At the PBEsol level, a neutral calcium monovacancy in GaCa4Sb (#123) (24-atom simulation cell) shows a DOS within ~0.4 eV of EF of 0.585 states/eV per atom.
According to PET-OMat-S (machine-learned potential), GaZr2Se4 (#10) has a cell volume per atom of 27 A^3/atom.